First-principles data

At the PBEsol ΔSCF on r2SCAN+rVV10 geometries level, a Cl atom (bonded to Si of the surface; 1.7 Å above the adsorbate-free surface's top heavy atom; one of 2 alike) of reacted InCl3 (split into In (on Si) and 3 × Cl (on Si)) on Si(100)-p(2×2) (clean, buckled dimers) (surface coverage 0.85 nm⁻²) (remark: its lab check passed, but had no case like this; other products may be lower) shows a core-level Cl 2p3/2 binding energy (from the vacuum level of the adsorbate-free surface, calibrated to one measured line) of 204.00 eV.